DFT results

| compound | space group | system | method | surface energy [J/m²] |
|---|---|---|---|---|
| Zr4NbTe4 | I4/m | (120) surface plane | r2SCAN+rVV10 | 0.77 |
| NbNi12Sb3 | P4/mmm | (001) surface plane | r2SCAN | 1.49 |